Computed values

[PBEsol] amorphous SiO2 with 4.1 Si-CH3 per nm², band of the antisymmetric deformation of CH3 bonded to Si (12 modes per cell), simulation cell of 1.5 nm² (remark: not checked against measurements; one small patch, and a learned potential made the glass; rough, from few k-points): sum of the two in-plane components of the infrared intensity per cell = 43 km/mol
[rev-vdW-DF2] Ge(100)-(2×1), with one H on each dimer atom, band of the Ge-H stretch of GeH bonded to three Ge (5 modes per cell) at the reacting site before the step Ge-H* + Hf(NEtMe)4 → Ge-Hf(NEtMe)3* + HNEtMe, 1.3 nm² cell (remark: not checked against measurements): IR intensity per cell from the dynamic dipole normal to the surface = 130 km/mol
[PBEsol] clean Si(001)-2×1, band of the antisymmetric Ge-H stretch of GeH2 bonded to Ge (one mode per cell) at the reacting site after the step Ge2H6(g) → Ge2H5* + H* (at neighbouring atoms of two dimers in one row (bare Si and bare Si)), 2.4 nm² cell (remark: not checked against measurements; the product may have lower forms; rough, from few k-points): sum of the two in-plane components of the infrared intensity per cell = 150 km/mol
[r2SCAN+rVV10] hydroxylated monoclinic HfO2(-111), with 2.3 terminal OH and 2.3 bridging OH per nm², band of the bend of OH bonded to two Hf (mixed with the skeletal bend at OH bonded to two Hf; symmetric Hf-O stretch of OH bonded to two Hf; the 5th highest in wavenumber of 5 such; 2 modes per cell) at the reacting site after the step O-H* + HfCl4 → O-HfCl3* + HCl, 1.3 nm² cell (remark: not checked against measurements; the product may have lower forms; less sure, as it couples to atoms that were held): IR intensity per cell from the dynamic dipole normal to the surface = 23 km/mol
[r2SCAN+rVV10] β-Si3N4(0001) with 6.0 NH2/nm² and 6.0 NH/nm², band of the antisymmetric deformation of CH3 bonded to C (mixed with the umbrella of CH3 bonded to O; antisymmetric deformation of CH3 bonded to O; 5 modes per cell) at the reacting site after the step N-H* + Hf(MeCp)2Me(OMe) → N-Hf(MeCp)2(OMe)* + CH4, simulation cell of 1.5 nm² (remark: not checked against measurements; the product may have lower forms): IR intensity per cell from the dynamic dipole normal to the surface = 12 km/mol
[rev-vdW-DF2] hydroxylated α-Al2O3(0001), with 15.3 bridging OH per nm², band of the O-H stretch of hydrogen-bonded OH bonded to two Al (one mode per cell) at the reacting site before the step O-H* + Hf(OMe)4 → O-Hf(OMe)3* + MeOH, 1.4 nm² cell (remark: not checked against measurements): IR intensity per cell from the dynamic dipole normal to the surface = 0.3 km/mol
[PBEsol] clean Si0.25Ge0.75(001)-2×1, band of the rock of SiH3 bonded to Si (mixed with the motion of the slab's own bonds; 2 modes per cell) at the reacting site after the step SiH4(g) → SiH3* + H* (at the two atoms of one dimer (bare Si and bare Si)), 2.5 nm² cell (remark: not checked against measurements; the product may have lower forms): IR intensity per cell from the dynamic dipole normal to the surface = 0.9 km/mol